We ran mBEEF on Ga2AlN3 [Imm2] (+2% biaxial strain in the (001) plane) and found that its strain energy per atom is 7.740 meV atom⁻¹ and its average in-plane normal stress (+ tensile, − compressive) is 6.150 GPa.